Calculated properties

At the PBE0-D3(BJ)//ωB97X-D3(BJ) level, the reaction CClBr(g) + e⁻ → CCl⁺(g) + Br⁻(g) + e⁻ (remark: not checked against measurements) shows a thermochemical threshold energy at 0 K of 8.49 eV.

At the ωB97M-V//ωB97X-D3(BJ) level, the gas-phase dissociative electron attachment e⁻ + Rh(Me-amd)(cod) → Rh(Me-amd)⁻ + cod (Me-amd: N,N'-dimethylacetamidinato, cod: 1,5-cyclooctadiene) (remark: not checked against measurements; a ground state's spin is unsure) shows a thermochemical threshold energy at 0 K of 3.28 eV.

At the r2SCAN-D4//ωB97X-D3(BJ) level, electron-attachment-induced SH loss from gas-phase SiCl(SH) giving SiCl⁻ (remark: not checked against measurements) shows a thermochemical threshold energy at 0 K of 2.24 eV.

According to CCSD(T)//ωB97X-D3(BJ), the gas-phase dissociative ionization e⁻ + Hf(O)H2 → HfH2 + O⁺ + 2 e⁻ (remark: not checked against measurements) has a thermochemical threshold energy at 0 K of 21.41 eV.

According to B2GP-PLYP-D3(BJ)//ωB97X-D3(BJ), the gas-phase dissociative ionization e⁻ + Zn(SiMe3) → Zn⁺ + SiMe3 + 2 e⁻ (remark: not checked against measurements) has a thermochemical threshold energy at 0 K of 9.88 eV.

At the CCSD(T)//ωB97X-D3(BJ) level, the gas-phase dissociative electron attachment e⁻ + SiCpH2 → SiH2 + Cp⁻ (remark: not checked against measurements) shows a thermochemical threshold energy at 0 K of 0.23 eV.

According to B2GP-PLYP-D3(BJ)//ωB97X-D3(BJ), the gas-phase dissociative ionization e⁻ + MoF4(OH) → MoF4⁺ + OH + 2 e⁻ (remark: not checked against measurements) has a thermochemical threshold energy at 0 K of 12.86 eV.

According to CCSD(T)//ωB97X-D3(BJ), the gas-phase dissociative electron attachment e⁻ + SnMe(NH2) → Sn(NH2)⁻ + CH3 (remark: not checked against measurements) has a thermochemical threshold energy at 0 K of 1.87 eV.